Compound & System & Method & Remark & Result \\
\hline
InGaZnO$_{4}$ with an amorphous structure & O atom (bonded to 1 In, 2 Ga and 2 Zn; 3.04 Å from the defect) at interstitial H (charge -1; as H on metal; nearest metals Zn at 1.7 Å, Ga at 1.9 Å, In at 3.0 Å, In at 3.3 Å and Zn at 3.4 Å) & r²SCAN & such values missed their lab check; a learned potential made the glass; usually not the lowest form at this charge & ¹⁷O NMR quadrupolar coupling parameter C_Q 2.31 MHz; electric field gradient asymmetry parameter 0.38 \\
non-crystalline In–Ga–Zn oxide with [In]:[Ga]:[Zn] = 3:1:2 & O atom (bonded to 3 In and 1 Zn; 3.90 Å from the defect) at an O vacancy holding two H (charge 0; as two H on metals; the missing O was bonded to 2 In and 1 Ga; nearest metals Ga at 1.8 Å, In at 2.1 Å, In at 2.4 Å, Ga at 3.4 Å and Zn at 3.5 Å) & LAK on r²SCAN geometries & such values missed their lab check; a learned potential made the glass; the sign means little, as η is near 1 & ¹⁷O NMR quadrupolar coupling parameter C_Q 2.72 MHz \\